First-principles data

compound & space group & method & result & experimental value \\
\hline
CdV$_2$O$_6$H$_2$ & No. 62 & r2SCAN meta-GGA & V/N 10.3 Å3/atom & - \\
Re$_4$V$_2$Ta$_4$O$_{29}$ & No. 5 & HSE06 hybrid DFT & calculated energy band gap 2.83 eV & - \\
Ga$_3$Co$_4$Ge & No. 229 & r2SCAN meta-GGA & enthalpy of formation -0.12 eV per atom & - \\
PdRe$_3$W$_3$Ti$_3$ (112) surface & No. 123 & r2SCAN meta-GGA & surface energy per unit area 3.28 J/m2 & - \\
PdRb$_2$S & No. 63 & HSE06 hybrid DFT & net magnetization 0.00 μB per atom & - \\
Co$_2$Mn$_3$As$_5$ & No. 194 & r2SCAN meta-GGA & V/N 15.9 Å3/atom & - \\
Zn$_3$Na$_2$O$_4$ & No. 15 & the study of doping limits (r2SCAN, against HSE06's band edges) & p-type pinning level E$_{pin}$ − E$_{VBM}$ 0.56 eV; n-type doping limit (E$_{CBM}$ − E$_F$) 0.05 eV & - \\
Fe2CoPd3 & P4/mmm & r2SCAN meta-GGA & net magnetization 1.49 μB per atom & - \\
Zn3N2 & P-3m1 & r2SCAN meta-GGA & density ρ 5.75 g/cc; energy relative to competing phases 43 meV per atom; E$_{coh}$ per atom 2.78 eV per atom & Zn3N2 (cubic D5_3 type, Ia-3): density 6.22 g/cm³ \\
ZnRu$_2$Te & No. 225 & r2SCAN meta-GGA & V/N 15.0 Å3/atom & - \\
Ca5Al2Si2N8 & Pbcn & r2SCAN meta-GGA & net magnetization 0.00 μB per atom & - \\
ZnGeO$_3$ (130) surface & No. 15 & r2SCAN meta-GGA & surface energy per unit area 0.81 J/m2 & - \\
TlGa$_2$B$_3$O$_9$ & No. 165 & DD-r2SCANH with spin-orbit coupling & offset of the lowest direct gap above the band gap computed with DD-r²SCANH 0.40 eV & - \\
HfNa$_2$RbCsO$_4$ & No. 46 & r2SCAN+rVV10 & bulk elastic modulus 36 GPa & - \\
Ga$_2$Zn$_2$S$_5$ & No. 5 & r2SCAN meta-GGA & density ρ 3.85 g/cc; E$_{coh}$ per atom 3.47 eV per atom & - \\
W$_2$TiN$_3$ & No. 190 & r2SCAN meta-GGA & density ρ 12.80 g/cc; energy relative to competing phases 59 meV per atom; E$_{coh}$ per atom 6.74 eV per atom; density of states at the Fermi level 0.39 per eV per atom & - \\